Computed values

- BaZrO3 in I4/mcm, neutral missing Zr atom, 30-atom host supercell: DFT-LDA computed widest gap near the Fermi level 2.756 eV, computed gap between filled and empty levels 0.000 eV [observed: undoped BaZrO3 (cubic perovskite, Pm-3m): band gap = 5.3 eV]
- ordered Cd0.5Hg0.5S in R3m, P substituting for S (next to 3 Cd and 1 Hg), on 1 of 14 sublattice sites: r2SCAN meta-GGA computed widest gap near the Fermi level 0.458 eV, computed gap between filled and empty levels 0.000 eV
- Li4PbSe2I2 in P4/mmm: PBE+D3(BJ) computed widest gap near the Fermi level 0.860 eV, computed gap between filled and empty levels 0.860 eV
- W2S3Se in P-3m1: optB86b-vdW computed widest gap near the Fermi level 0.706 eV, computed gap between filled and empty levels 0.706 eV